Simulation summary

Calculations on TiV2MoO6 in R3 ((11-20) in-plane biaxial strain of +2.4%) with PET-OMat-S (machine-learned potential) yield a softest optical mode frequency at q = 0 (negative if unstable) of 181.5 1/cm.
Calculations on SrTiF5 in C2/c (P = 3 GPa) with DFT (PBEsol) yield a softest optical mode frequency at q = 0 (negative if unstable) of 31.29 1/cm.
Calculations on La2SnTe in R-3m with HSE06 hybrid DFT yield a softest optical mode frequency at q = 0 (negative if unstable) of 91.99 1/cm.
Calculations on Sr3AsBr3 in Pm-3m with DFT (PBEsol) yield a softest optical mode frequency at q = 0 (negative if unstable) of 32.04 1/cm, an average high-frequency dielectric constant of 5.052, a mean long-wavelength refractive index of 2.248 and a birefringence (ne − no) of 0.000.
With DFT-LDA, we obtain for ordered TlGaSe1.5Te0.5 in R3m ((0001) in-plane biaxial strain of +2.4%) a softest optical mode frequency at q = 0 (negative if unstable) of 19.46 1/cm.
With PET-MAD-S 1.6+D3(BJ) (machine-learned potential), we obtain for TeS2 (tellurium disulfide) in C2 (remark: doubtful: it relaxed to a cell whose proportions differ from the given one's by over 8%) a softest optical mode frequency at q = 0 (negative if unstable) of 131.0 1/cm.
Calculations on RbSc2F7 in Cmmm with PET-MAD-S 1.6 (machine-learned potential) yield a softest optical mode frequency at q = 0 (negative if unstable) of 79.21 1/cm.
With HSE06 hybrid DFT, we obtain for VPd2Zn in P4/mmm a softest optical mode frequency at q = 0 (negative if unstable) of 103.4 1/cm.
With DFT (PBEsol), we obtain for Hf2GaO in P63/mmc a softest optical mode frequency at q = 0 (negative if unstable) of 56.68 1/cm.
With DFT (PBEsol), we obtain for SrAg2AlGe in Imm2 a softest optical mode frequency at q = 0 (negative if unstable) of 59.73 1/cm.
Calculations on MgCdZn in Imma with MACE-MPA-0 (machine-learned potential) yield a softest optical mode frequency at q = 0 (negative if unstable) of -29.57 1/cm.
With HSE06 hybrid DFT, we obtain for Ga2AlAsSb2 in P3m1 (under uniaxial strain of +0.75% in the [0001] direction) a softest optical mode frequency at q = 0 (negative if unstable) of 48.38 1/cm.
Calculations on BaLaN in P4/nmm with SevenNet-l3i5 (machine-learned potential) (remark: doubtful: it relaxed to a cell whose proportions differ from the given one's by over 8%) yield a softest optical mode frequency at q = 0 (negative if unstable) of 28.64 1/cm.
Calculations on In3AlN3Sb in Pmm2 with r2SCAN meta-GGA yield a softest optical mode frequency at q = 0 (negative if unstable) of 73.67 1/cm.
Calculations on IrIn6 in P4/mmm ((001) in-plane biaxial strain of -1%) with PET-OMAD-S (machine-learned potential) yield a softest optical mode frequency at q = 0 (negative if unstable) of 34.16 1/cm.
With PET-OMat-S (machine-learned potential), we obtain for ordered Mg0.5Cd0.5GeAs2 in I-4 (P = 2 GPa) a softest optical mode frequency at q = 0 (negative if unstable) of 47.55 1/cm.
Calculations on BeCd3O4 in I-42m (on the lattice of BeZn3O4) with r2SCAN meta-GGA yield a softest optical mode frequency at q = 0 (negative if unstable) of -103.5 1/cm.
Calculations on AuPS2 in Pm ((100) in-plane biaxial strain of +1%) with rev-vdW-DF2 yield a softest optical mode frequency at q = 0 (negative if unstable) of 84.46 1/cm.
Calculations on titanite-type CaGe2O5 in C2/c ((001) in-plane biaxial strain of -2%) with DFT (PBEsol) yield a softest optical mode frequency at q = 0 (negative if unstable) of 67.49 1/cm, an average high-frequency dielectric constant of 3.876 and a mean long-wavelength refractive index of 1.969.
Calculations on Mg3N2 (magnesium nitride) in R-3c (under uniaxial strain of +0.5% in the [0001] direction) with r2SCAN meta-GGA yield a softest optical mode frequency at q = 0 (negative if unstable) of 230.9 1/cm, an orientation-averaged phonon thermal conductivity at room temperature of 16.74 W m⁻¹ K⁻¹, a basal-plane (⊥ c) lattice thermal conductivity at room temperature of 16.26 W m⁻¹ K⁻¹, a lattice thermal conductivity parallel to c (300 K) of 17.71 W m⁻¹ K⁻¹ and an average lattice thermal conductivity of the isotopically pure crystal at room temperature of 17.55 W m⁻¹ K⁻¹.
Calculations on MgPbSe2 in P-3m1 with optB88-vdW yield a softest optical mode frequency at q = 0 (negative if unstable) of 58.70 1/cm.
Calculations on BaMgOPo in P63mc (+3% biaxial strain in the (0001) plane, other dimensions held) with DFT (PBEsol) yield a softest optical mode frequency at q = 0 (negative if unstable) of 33.79 1/cm.
With DFT (PBEsol), we obtain for KAlSe2O8 in C2/m a softest optical mode frequency at q = 0 (negative if unstable) of 49.77 1/cm, an average high-frequency dielectric constant of 2.763 and a mean long-wavelength refractive index of 1.662.
Calculations on SrRuNiSi2 in I-4m2 with PET-OMat-S (machine-learned potential) yield a softest optical mode frequency at q = 0 (negative if unstable) of 141.7 1/cm.